Calculated properties

PET-MAD-S 1.6 (machine-learned potential) predicts that ZrSi2O6 in No. 21 (+4.5% isotropic strain within the (010) plane) has a ΔE vs. the undeformed cell of 28.62 meV per atom and an average in-plane stress (σ_xx + σ_yy)/2 (tensile > 0) of 6.165 GPa.

MACE-MPA-0 (machine-learned potential) predicts that a sheet of ZrS2 (+2.4% uniaxial strain in its plane, at right angles to a shortest lattice vector) has a ΔE vs. the undeformed cell of 4.708 meV per atom and a 2D uniaxial stress σ (positive in tension) of 1.563 N/m.